[r2SCAN meta-GGA] (211)-oriented TaPt surface (#123): surface energy γ = 2.76 J/m²
[r2SCAN meta-GGA] ErPt5 (#191): modulus of rigidity (G) = 80 GPa, Young's modulus E = 213 GPa